Computed values

Formula  System  Theory  Remark  Segregation energy from its most stable form, off the lattice sites beside an empty Co site, in bulk CoSi2 (negative if bound) [eV]
titanium substituting for cobalt at the coincidence interface between Si-terminated CoSi2(111) and N-terminated WC-type TaN(0001)  substitutional at the most loosely packed Co site, 0.86 nm² per solute, 7:12 supercell matching, rotation 10.9°, in-plane strain in TaN of -2.2% and -2.2%  r2SCAN  not checked against measurements; an idealized interface, with no sites tried inside the TaN; a lower structure may exist; the clean interface may be only metastable; the solute relaxes over 1 Å off that site  -1.41
Ta substituting for Co at the coincidence interface of Si-terminated CoSi2(111) with two sheets of graphene  substituting for Co 1.8 Å from the interface plane, one solute atom per 1.10 nm², matched at 3:7 surface cells, rotated by 10.9°, graphene strained by 0.1% and 0.1%  r2SCAN+rVV10  not checked against measurements; an idealized interface, with no sites tried inside the graphene; a lower, rearranged form isn't counted  -0.72